Zn2CuLaGe in #42 by PBEsol -> density of states within about 0.4 eV of the Fermi level 0.399 states/eV per atom, highest zone-centre vibration of the computed cell 240.7 cm⁻¹
Zr6Ti4CuAg in I4/mmm by HISS -> density of states within about 0.4 eV of the Fermi level 0.753 states/eV per atom
Sn3Rh4Nb4Sb in #215, +0.5% biaxial strain in the (111) plane by PBEsol -> density of states within about 0.4 eV of the Fermi level 0.862 states/eV per atom, energy relative to the unstrained cell 0.786 meV/atom, mean in-plane stress, positive in tension 1.291 GPa
Zn2Pt6CaSr3 in #160 by PBEsol -> density of states within about 0.4 eV of the Fermi level 0.348 states/eV per atom, shear modulus (Hill average) 48.82 GPa, Young's modulus (Hill average) 128.3 GPa, highest zone-centre vibration of the computed cell 221.5 cm⁻¹, energy of mixing from Ca2Pt3Zn and Sr2Pt3Zn in the R-3m structure 3.872 meV/atom, Poisson's ratio (Hill average) 0.314
Ga2HgAgLa in #22 by LDA -> density of states within about 0.4 eV of the Fermi level 0.423 states/eV per atom
ordered Zr2Sn0.5Ge0.5 in #74 by HSE12s -> density of states within about 0.4 eV of the Fermi level 0.646 states/eV per atom, energy of mixing from Zr2Ge and Zr2Sn in the P4/nmm structure 27.49 meV/atom
GaFe3Si2 in #191, -1.6% biaxial strain in the (0001) plane by HSE06 -> density of states within about 0.4 eV of the Fermi level 0.257 states/eV per atom, highest zone-centre vibration of the computed cell 441.3 cm⁻¹, largest spin moment on one atom 2.558 μB, energy relative to the unstrained cell 7.820 meV/atom, mean in-plane stress, positive in tension -5.840 GPa
1T-SiTe2 in #164 by LDA (remark: doubtful) -> density of states within about 0.4 eV of the Fermi level 0.468 states/eV per atom
PdWTi2 in #71 by LDA -> density of states within about 0.4 eV of the Fermi level 0.604 states/eV per atom
MgCr2O5 in Cmcm by r2SCAN -> density of states within about 0.4 eV of the Fermi level 0.265 states/eV per atom, spin polarisation near the Fermi level 100 %
SnCo in #63 by PBEsol -> density of states within about 0.4 eV of the Fermi level 1.098 states/eV per atom, highest zone-centre vibration of the computed cell 250.0 cm⁻¹
Ca2YN2 in C2/m by HSE12s -> density of states within about 0.4 eV of the Fermi level 0.130 states/eV per atom
MoTi2C2Si in #187 by PBEsol -> density of states within about 0.4 eV of the Fermi level 0.428 states/eV per atom, shear modulus (Hill average) 139.8 GPa, Young's modulus (Hill average) 346.4 GPa, elastic constant C11 382.5 GPa, elastic constant C12 108.9 GPa, elastic constant C13 162.9 GPa
Sc6PtAuIn4 in I4/mmm by r2SCAN+rVV10+SOC -> density of states within about 0.4 eV of the Fermi level 0.681 states/eV per atom
Pt3O8 in R-3 by vdW-DF2 -> density of states within about 0.4 eV of the Fermi level 0.737 states/eV per atom
Al2AuAgLa8 in #139, +4.5% shear strain between [100] and [001] by r2SCAN+SOC -> density of states within about 0.4 eV of the Fermi level 0.977 states/eV per atom, energy relative to the unstrained cell 4.988 meV/atom, shear stress 1.164 GPa
Ga2Sr3S6 in #139 by HSE06 -> density of states within about 0.4 eV of the Fermi level 0.079 states/eV per atom
Rh2RuCuSc8 in #139 by PBEsol -> density of states within about 0.4 eV of the Fermi level 1.189 states/eV per atom, shear modulus (Hill average) 25.59 GPa, Young's modulus (Hill average) 69.05 GPa, elastic constant C11 132.9 GPa, elastic constant C12 60.78 GPa, elastic constant C13 71.09 GPa
In5AlNi2Co4 in #139 by r2SCAN -> density of states within about 0.4 eV of the Fermi level 0.588 states/eV per atom
CoS in F-43m by r2SCAN+SOC -> density of states within about 0.4 eV of the Fermi level 1.020 states/eV per atom
ordered Ge2.5Sn1.5C3 in #8 by r2SCAN -> density of states within about 0.4 eV of the Fermi level 0.208 states/eV per atom
hexagonal TiB2 by PBEsol+SOC -> density of states within about 0.4 eV of the Fermi level 0.144 states/eV per atom
rock salt ScS by rev-vdW-DF2 -> density of states within about 0.4 eV of the Fermi level 0.545 states/eV per atom
Ir2BaAs2 in #139 by HSE06 -> density of states within about 0.4 eV of the Fermi level 0.384 states/eV per atom